Calculated properties

strontium hexafluorozirconate (Fm$\bar{3}$m) was studied in HSE06, where its volume per atom equals 21.9 Å³ per atom.
Within r2SCAN, CaScCu$_{2}$Pb$_{2}$ (P$\bar{3}$m1) (+1.5% biaxial strain in the (0001) plane) is found to have a min. optical phonon freq. at Γ (imag. as negative) of 60.04 1/cm.
Within PBEsol, Ca$_{2}$Pd$_{3}$Ga (R$\bar{3}$m) is found to have a min. optical phonon freq. at Γ (imag. as negative) of 87.25 1/cm, a basal-plane ρ$_{e}$-ph at room temperature of 19.77 micro-ohm cm, a phonon-limited resistivity along the c axis at room temperature of 8.832 micro-ohm cm, an electron-phonon coupling parameter of 0.252 and an electron MFP at room temperature of 11.96 nm.
Within PET-OMAD-S (machine-learned potential), TiNbCuAl$_{3}$ (R3m) is found to have an elastic constant C$_{44}$ of 88.70 GPa, a VRH Poisson's ratio of 0.211, a longitudinal sound speed in the polycrystalline material of 6.894 km/s, a speed of sound (shear waves, polycrystal) of 4.172 km/s and a Debye characteristic temperature from elastic data of 558.6 K.
Within OFR2, Mg$_{2}$YPd$_{3}$ (P4/mmm) is found to have a density of states N(E) averaged over approximately E$_{F}$ ± 0.2 eV of 0.469 states/eV per atom.
BaCo$_{2}$Si$_{2}$ (I4/mmm) was studied in r2SCAN, where its ΔE$_{f}$ equals -0.42 eV per atom.
CrCo2Zn (Fm-3m) was studied in PET-OMat-S (machine-learned potential) (remark: without LO-TO splitting), where its ω$_{max}$(Γ) equals 255 1/cm.
Within r²SCAN+SOC, Ga$_{3}$SbN$_{3}$As (P3m1) is found to have a volume per atom of 15.9 Å³ per atom.
TiPdPb (F-43m) (on the lattice of TiPdSn) was studied in TASK, where its theoretical bandgap energy equals 0.52 eV.
lead diselenide (P4$_{2}$/mnm) was studied in r2SCAN, where its mass density equals 6.525 g/cc, its average nearest-neighbour interatomic distance equals 2.803 angstrom, its lattice parameter along the a axis equals 6.632 angstrom, its unit cell dimension c equals 4.225 angstrom and its average distance from the Se site to its 3 nearest neighbors equals 2.818 angstrom.
Within HSE06, CsPb$_{2}$F$_{5}$ (I4/mmm) (+1.6% uniaxial strain along [100]) is found to have a theoretical minimum direct band gap of 4.816 eV.
Within HSE06, ZrCu$_{3}$NiGa (R3m) is found to have a volume per atom of 13.6 Å³ per atom.
InAl$_{3}$P$_{3}$As (P3m1) was studied in LAK, where its volume per atom equals 22.9 Å³ per atom.
Within CHGNet 0.3.0+D3(BJ) (machine-learned potential), AlSCl (P3m1) is found to have a volume per atom of 22.5 Å³ per atom.
KLiCdS$_{2}$ (P3m1) was studied in PBEsol, where its elastic constant C$_{13}$ equals 21.03 GPa, its elastic constant C$_{33}$ equals 58.43 GPa, its elastic constant C$_{44}$ equals 21.54 GPa, its VRH Poisson's ratio equals 0.261, its longitudinal sound speed in the polycrystalline material equals 4.440 km/s and its speed of sound (shear waves, polycrystal) equals 2.526 km/s.
Within PET-OMAD-S (machine-learned potential), cubic antiperovskite Ba$_{3}$SnN is found to have a volume per atom of 33.0 Å³ per atom.